Computed values

[HISS] an O vacancy in amorphous In-Ga-Zn oxide (In:Ga:Zn = 3:1:1) (remark: a learned potential made the glass; leaves out levels buried in the valence band; some of its traps are shallow in r2SCAN, and may ionise in a larger cell): standard deviation over sites of the filled Kohn-Sham defect level (charge 0) = 0.56 eV
[r²SCAN ΔSCF on r²SCAN+rVV10 geometries] bare Co(0001), surface Co atom (bonded to 9 Co, and to B of the adsorbate; 0.1 Å above the adsorbate-free surface's top heavy atom; one of 2 alike) beside reacted B2H6 (split into B2H5 (on Co) and H (on Co)), coverage 1.19 per nm² (remark: its lab check passed, but had no case like this; other products may be lower; about the mean of a spin-split line): core-level Co 2p3/2 binding-energy shift (relative to the substrate's own line) = -0.12 eV, initial-state part of the Co 2p3/2 shift (relative to the substrate's own line) = -0.14 eV, final-state (screening) part of the Co 2p3/2 shift (relative to the substrate's own line) = 0.02 eV
[BEEF-vdW on rev-vdW-DF2 geometries] clean (-111) surface of monoclinic HfO2, ordered monolayer of the carboxylic acid C12H22O2 (R-COOH → RCOO* + H*, R = undec-10-enyl, H* on a surface anion), 1-molecule cell, 2.29 molecules/nm² (remark: not checked against measurements): reaction energy per molecule (from the uncoated surface and the gas, negative if favourable) = -2.73 eV
[LDA] perovskite compound CaTiO3, (111) film clamped to the lattice of SrRuO3, space group Pc (remark: not checked against measurements): theoretical band gap = 2.43 eV
[r²SCAN+rVV10] P42/nmc-phase ZrO2 whose cation sites are 6.25% Gd and whose O sites are 1.56% vacant, the vacancies compensating the dopant, in-plane lattice fixed to the polar phase's (001) plane at -3% biaxial strain, most stable orientation of this phase, one Zr30Gd2O63 special quasirandom structure (remark: not checked against measurements): mean optical permittivity = 5.05
[LAK on r²SCAN geometries] amorphous InGaZnO4 quenched at 3 K/ps, In atom (neighbours O at 2.05, 2.09, 2.14, 2.15 and 2.28 Å; nearest metal Zn at 2.83 Å; 4.32 Å from the defect) at an O vacancy (charge +1; the missing O was bonded to 1 In, 1 Ga and 1 Zn; nearest metals In at 2.0 Å, Zn at 2.0 Å, Ga at 2.6 Å, Ga at 3.2 Å and In at 3.8 Å) (remark: a learned potential made the glass; it may ionize in a larger cell; this form is never the stable one in HSE06): net s spin on the atom (in its PAW sphere) = 0.003 electrons, net p spin on the atom (in its PAW sphere) = 0.001 electrons, net d spin on the atom (in its PAW sphere) = 0.000 electrons
[r²SCAN + T-matrix and Boltzmann transport] zinc-blende Ge0.5Si0.5, C-on-Si substitution, RTA, T = 300 K, defect concentration 1×10²⁰ cm⁻³, charge state 0, ordered model (remark: this method missed its lab check; the real, disordered material conducts heat much less well): phonon frequency (below which 50% of the heat is carried) = 1.8 THz, phonon mean free path (below which 50% of the heat is carried) = 1000 nm
[ωB97M-V//ωB97X-D3(BJ)] gaseous MoMe2, name: dimethylmolybdenum: change in the cation's energy on relaxing from the neutral's geometry = -0.08 eV
[RPBE//PBE0-D3(BJ)] gas-phase reaction SiH3CH3 → SiHCH3 + H2 (remark: the same calculation in ωB97M-V missed its lab check on main-group barriers): activation enthalpy at 298 K (one step) = 226.0 kJ/mol
[transition-state theory on rev-vdW-DF2//r²SCAN+rVV10] β-phase Si3N4(0001) covered by 6.0 OH and 6.0 NH per nm², H2 adsorbed on a full inhibitor layer of bis(dimethylamino)dimethylsilane (bound by SiMe2(NMe2)2 + H* → SiC4H12N* + C2H7N; 2.0 per nm²), slab cell with a surface area of 1.50 nm² (remark: r2SCAN+rVV10 missed its lab check on layers' densities and losses; the slab has a lower form): log10 of the rate constant of molecular desorption in s⁻¹ (150 °C) = 11.4, log10 of the rate constant of molecular desorption in s⁻¹ (250 °C) = 11.4, log10 of the rate constant of molecular desorption in s⁻¹ (350 °C) = 11.3, log10 of the rate constant of molecular desorption in s⁻¹ (450 °C) = 11.2
[transition-state theory on RPBE//r²SCAN+rVV10] clean GaN(10-10), with one Sc atom in the nearest like top site that isn't bonded to the site, reaction NH3(g) → NH2* + H* (dissociative adsorption; NH2 goes to the Ga atom and H to the N atom) at two bonded surface atoms (bare Ga and bare N), 1.32 nm² cell (remark: r2SCAN+rVV10 missed its lab check on barriers): log10 of the rate of crossing the barrier in s⁻¹ (from the gas at 1 Torr, per free site, 1100 °C) = 3.1
[PBE0-D3(BJ)//ωB97X-D3(BJ)] the gas-phase oxygen transfer CrO2Cl2 + CO → CrOCl2 + CO2 (remark: the same calculation in ωB97M-V missed its lab check on transition metals' reaction enthalpies): reaction enthalpy at 298 K = -226.8 kJ/mol
[RPBE] single Mo adatom on Cl-covered Ru(0001) (θ_Cl = 0.25 ML) (remark: not checked against measurements; it has partly or wholly broken a bond of the surface; probably depends on the cell's size; the added element's arrangement is assumed): hopping diffusion barrier in the easiest direction = 0.923 eV
[r²SCAN] one extra H2O molecule (intact or dissociated into two OH groups) in amorphous In-Ga-Zn-O (In:Ga:Zn = 4:1:1), charge 0, as two hydroxyls, with O bonded to In at 2.29 Å, In at 2.30 Å, In at 2.36 Å, and O bonded to In at 2.16 Å, In at 2.26 Å, In at 2.29 Å (remark: a learned potential made the glass): highest harmonic wavenumber of the defect's atoms, with the host held = 3265 cm-1, mean Bader charge of that O = -1.30 e
[DD-PBE0 on HSE06 geometries] wurtzite GaN in P63mc, Ga vacancy next to H at an interstitial site, charge -1, spin 1/2, about C1 symmetry, nucleus: Ga with 4 N at 1.92 to 1.95 Å, 1.94 Å from the atom with the most spin (remark: the isotropic part lacks core polarization): isotropic ⁶⁹Ga hyperfine coupling a = -91.2 MHz, axial ⁶⁹Ga hyperfine coupling b (A∥ = a + 2b) = 3.34 MHz
[ωB97M-V//ωB97X-D3(BJ)] gas-phase dissociation Ru(acac)(CO) → Ru(acac) + CO, acac: acetylacetonato (remark: not checked against measurements; far from the other functionals; a ground state's spin is unsure): bond dissociation energy at 0 K = 2.25 eV